DFT results

## Sr2N2I (space group C2/c, no. 15), P(N), sublattice concentration 1/12
HSE results
remark: doubtful: the cells may differ in a second way, such as a distortion that only some of them made, so their differences needn't come from the stated change
DOS near E_F (about ±0.4 eV): 0.126 states/eV per atom

## TaPt12Al3 (space group P4/mmm), neutral Pt-on-Al antisite (site 2 of 2), 32-atom cell
MS1 results
DOS near E_F (about ±0.4 eV): 0.555 states/eV per atom

## Hf3Zr5N8 (space group P-1, no. 2)
N12 results
DOS near E_F (about ±0.4 eV): 0.317 states/eV per atom

## Sn2SbSe4 (space group Fdd2, no. 43)
r2SCAN+rVV10 results
DOS near E_F (about ±0.4 eV): 0.308 states/eV per atom

## Hf3Ge2 (space group P4/mbm, no. 127), Na(Hf) (4-fold site), sublattice concentration 1/18
rev-vdW-DF2 results
DOS near E_F (about ±0.4 eV): 0.591 states/eV per atom

## Pd5CuSe8 (space group I-4m2), neutral C interstitial, 28-atom cell
r²SCAN results
DOS near E_F (about ±0.4 eV): 0.448 states/eV per atom

## Zr8NbMoGa6 (space group I-42m)
vdW-DF3-opt2 results
DOS near E_F (about ±0.4 eV): 0.957 states/eV per atom

## SrAu2Zn2 (space group I4/mmm, no. 139), Cd(Zn), 10% Cd-doped
r²SCAN results
DOS near E_F (about ±0.4 eV): 0.387 states/eV per atom

## Sr6Zn5Al (space group Cmmm, no. 65), Ba(Sr) (8-fold site), 8.33% Ba-doped
BEEF-vdW results
DOS near E_F (about ±0.4 eV): 0.730 states/eV per atom

## A15 Cr3Ge, Ni(Cr), sublattice concentration 1/24
GGA-PBEsol results
DOS near E_F (about ±0.4 eV): 0.830 states/eV per atom

## CaMg6In4 (space group P-6m2, no. 187), Va(Mg)^{0} (11-fold site), 33-atom supercell
r2SCAN+SOC results
DOS near E_F (about ±0.4 eV): 0.347 states/eV per atom

## TaNi7As2 (space group I4/mmm, no. 139)
GGA-PBEsol results
DOS near E_F (about ±0.4 eV): 0.675 states/eV per atom

## Y3Pt2AgIn3 (space group P31m, no. 157)
HSE results
DOS near E_F (about ±0.4 eV): 0.400 states/eV per atom

## Y3Co2Al9 (space group C2/m)
LDA results
DOS near E_F (about ±0.4 eV): 0.439 states/eV per atom

## HfTaSSe3 (space group P3m1), Br substituting for S, 1 in 4
HSE06+D3(BJ) results
remark: doubtful: the average over energy may be far from the value at the Fermi level itself, and can even change the other way
DOS near E_F (about ±0.4 eV): 0.246 states/eV per atom

## Ti8N4O (space group P-4m2, no. 115)
rMS-RPBEl results
DOS near E_F (about ±0.4 eV): 0.583 states/eV per atom

## Ta4V5WC5 (space group P3m1)
LDA results
DOS near E_F (about ±0.4 eV): 0.480 states/eV per atom

## BaAgO2 (space group P4/mmm, no. 123)
r²SCAN results
DOS near E_F (about ±0.4 eV): 0.172 states/eV per atom

## Y3ZnAl2 (space group P-3m1, no. 164)
rSCAN results
DOS near E_F (about ±0.4 eV): 0.492 states/eV per atom

## Hf6AlInP2 (space group Amm2)
HSE results
DOS near E_F (about ±0.4 eV): 0.493 states/eV per atom
E_mix (ref. Hf3AlP and Hf3InP, both Cmcm): -3.868 meV/atom

## CaIrPtSi2 (space group Cmme, no. 67), Ru(Ir), sublattice concentration 1/6
HISS results
DOS near E_F (about ±0.4 eV): 0.287 states/eV per atom

## BaPtAuAs2 (space group Cmme, no. 67)
r2SCAN+SOC results
DOS near E_F (about ±0.4 eV): 0.296 states/eV per atom

## B2 CoAl
r²SCAN results
DOS near E_F (about ±0.4 eV): 0.440 states/eV per atom

## Hf3Zr3CN5 (space group Pmm2, no. 25), Va(N)^{0} (site 5 of 5), 24-atom supercell
AM05 results
DOS near E_F (about ±0.4 eV): 0.291 states/eV per atom

## TiPtS4 (space group P-3m1, no. 164), Rh(Pt), sublattice concentration 1/6
rVV10 results
DOS near E_F (about ±0.4 eV): 0.333 states/eV per atom

## Nb3Cr3C (space group Fd-3m, no. 227), Sc(Nb), sublattice concentration 1/12
HSE results
DOS near E_F (about ±0.4 eV): 0.434 states/eV per atom

## Ta2WN3 (space group P-6m2, no. 187), Va(N)^{0} (next to 3 Ta and 3 W), 24-atom supercell
r²SCAN results
DOS near E_F (about ±0.4 eV): 0.233 states/eV per atom

## Hf3Si2 (space group P4/mbm, no. 127), Au(Hf) (4-fold site), sublattice concentration 1/24
HSEsol results
DOS near E_F (about ±0.4 eV): 0.461 states/eV per atom

## gamma-ZrH (space group P4_2/mmc, no. 131), Hf(Zr), 25% Hf-doped
GGA-PBEsol results
DOS near E_F (about ±0.4 eV): 0.529 states/eV per atom

## Ag4Al3 (space group P1)
r2SCAN+SOC results
DOS near E_F (about ±0.4 eV): 0.289 states/eV per atom

## ZrCoPt2 (space group P4/mmm, no. 123), Cu(Pt), sublattice concentration 1/16
r2SCAN+rVV10 results
DOS near E_F (about ±0.4 eV): 0.375 states/eV per atom
spin polarisation in the vicinity of the Fermi level: -62.15 %
cell spin magnetic moment: 6.264 μ_B
maximum local spin moment: 1.209 μ_B

## CuFe2S3 (space group Pnma, no. 62), As(S) (next to 2 Cu and 2 Fe), sublattice concentration 1/12
r²SCAN results
remark: doubtful: the run may have ended in a false, metastable or unconverged electronic or spin state
DOS near E_F (about ±0.4 eV): 0.692 states/eV per atom